First-principles data

Si(111)–Si$_{3}$N$_{4}$ interface, interstitial H (charge +1; 3.3 Å into the amorphous Si3N4 from the interface; nearest its centre are H at 0.0 Å, N at 1.0 Å and H at 1.6 Å) in a stack | PBEsol on HSE06 geometries (remark: atoms' shifts narrowly missed their lab check; one small model of the interface) | initial-state N 1s core-level shift (CLS) in binding energy due to the defect for a single atom at 2.8 Å from its centre (lower in value of 2 inequivalent sites there): 0.54 eV | initial-state ΔBE(N 1s) due to the defect (single atom, higher ΔBE of 2 site types 2.8 Å from defect center): 0.67 eV | initial-state Si 2p binding energy shift due to the defect, for a single atom 2.8 Å from the defect centre: 0.44 eV | initial-state N 1s core-level shift (CLS) in binding energy due to the defect for a single atom at 2.9 Å from its centre (lower in value of 2 inequivalent sites there): 0.37 eV | initial-state ΔBE(N 1s) due to the defect (single atom, higher ΔBE of 2 site types 2.9 Å from defect center): 0.60 eV | initial-state Si 2p binding energy shift due to the defect, for a single atom 3.0 Å from the defect centre: 0.45 eV
SiO$_{2}$ layer on the (1-100) surface of GaN, N dangling bond (backed by three Ga) (charge 0; spin moment 1 μB; 1.0 Å into the GaN from the interface; nearest its centre are N at 0.0 Å, Ga at 1.9 Å and Ga at 1.9 Å) in a stack | PBEsol on HSE06 geometries (remark: atoms' shifts narrowly missed their lab check; one small model of the interface) | initial-state N 1s binding energy shift due to the defect, for a single atom 0.0 Å from the defect centre: 0.28 eV | initial-state ΔBE(Ga 2p) due to the defect (avg. of 3 atoms, 1.9 Å from defect center): -0.05 eV | initial-state ΔBE(N 1s) due to the defect (avg. of 2 atoms, 3.0 Å from defect center): 0.07 eV | initial-state ΔBE(N 1s) due to the defect (avg. of 2 atoms, 3.1 Å from defect center): -0.01 eV | initial-state ΔBE(N 1s) due to the defect (avg. of 3 atoms, 3.2 Å from defect center): -0.01 eV | initial-state O 1s binding energy shift due to the defect, for a single atom 3.2 Å from the defect centre: 0.05 eV